DFT results

Q: What does r²SCAN give for cubic IrTiLiSi [F-43m, no. 216]?
A: The calculated minimum direct energy gap is 1.909 eV.

Q: What does PBEsol+U give for Cu3N [Pm-3m] (+1.8% shear strain between [001] and [110])?
A: The calculated minimum direct energy gap is 1.699 eV.
Experimentally, Cu3N (Pm-3m) has a smallest direct gap of 2.15 eV (film, direct, activated reactive evaporation).